[DFT-r2SCAN] In (No. 139), (110)-oriented surface, body-centred tetragonal structure, 16.0 Å slab, relaxed in the 1×1 cell, cut between atomic planes 2.28 Å apart, for the outermost In atom (remark: in r2SCAN the structure is unstable, or nearly so, even before it's strained): vertical shift from the bulk lattice site (positive towards the vacuum) = -0.05 Å, in-plane displacement from the bulk position = 0.00 Å, q_Bader = 0.07 e, closest In–In separation = 3.246 Å